Calculated properties

a bilayer of HfSSe (S-Hf-Se from the bottom) on GaSe sliding from AbbA BcA to AbbA CaB stacking, sites lettered from the bottom, anions in capitals, strained to a common lattice by optB86b-vdW (remark: not checked against measurements) => lattice parameter 3.720 Å, change in the potential step ΔV = V(vacuum above) − V(vacuum below) 43.2 mV, reversible 2D polarisation P⊥ (half the absolute change in perpendicular dipole moment per unit area) 0.191 pC/m
bilayer of H-WSeTe (Se-W-Te from the bottom) sliding from AbA BcB to AbA CaC stacking, bottom-up stacking notation, uppercase anions by r2SCAN+rVV10 => in-plane lattice parameter a constrained to the monolayer value 3.419 Å